Computed values

Compound & Case & Theory & Remark & Average tail tilt angle from the surface normal [degrees] \\
\hline
clean (110) facet of RuAl & ordered monolayer of the phosphonic acid C8H19O3P (R-PO(OH)2 → RPO3H* + ½ H2, R = octyl), 3.19 × 10¹⁴ molecules/cm², 2 per cell & rev-vdW-DF2 & this kind of calculation missed its lab check; r2SCAN+rVV10's magnetism here may be an artefact; such tilts were far too large & 59 \\
pristine Ta(110) & ordered monolayer of the amine C6H7N (R-NH2 → RNH2*, R = phenyl), 4.35 × 10¹⁴ molecules/cm², 2 per cell & rev-vdW-DF2 & this kind of calculation missed its lab check; such tilts were far too large; not every molecule is bonded to the surface; a ring has leant over, and binds through its carbons & 65.5 \\
bare WC(0001), ending in W & ordered monolayer of the carboxylic acid C19H38O2 (R-COOH → RCOO* + ½ H2, R = octadecyl), 3.9 × 10¹⁴ molecules/cm², 2 per cell & rev-vdW-DF2 & this kind of calculation missed its lab check; such tilts were far too large; a carboxylate has bent over, and binds through its carbon too & 44.5 \\
clean (10-10) facet of AlN & ordered monolayer of the phosphonic acid C11H25O4P (R-PO(OH)2 → RPO3H* + H*, R = 11-hydroxyundecyl, H* on a surface anion), 2.59 × 10¹⁴ molecules/cm², 2 per cell & rev-vdW-DF2 & this kind of calculation missed its lab check; such tilts were far too large; protons moved, so the layer isn't quite the equation's product & 62 \\
bare TiN(100) & ordered monolayer of the carboxylic acid C12H25NO2 (R-COOH → RCOO* + ½ H2, R = 11-aminoundecyl), 4.48 molecules per nm², 2 per cell & rev-vdW-DF2 & this kind of calculation missed its lab check; such tilts were far too large & 38 \\
bare anatase TiO2(101) & ordered monolayer of the phosphonic acid C12H24F3O3P (R-PO(OH)2 → RPO3H* + H*, R = 12,12,12-trifluorododecyl, H* on a surface anion), 3.45 molecules per nm², 2 per cell & rev-vdW-DF2 & this kind of calculation missed its lab check; such tilts were far too large & 53 \\
pristine (110) surface of rutile GeO$_2$ & ordered monolayer of the thiol C6H6S (R-SH → RS* + H*, R = phenyl, H* on a surface anion), 4.2 × 10¹⁴ molecules/cm², 3 per cell & rev-vdW-DF2 & this kind of calculation missed its lab check; sensitive to the slab's thickness; such tilts were far too large; not every molecule is bonded to the surface; protons moved, so the layer isn't quite the equation's product & 61.7 \\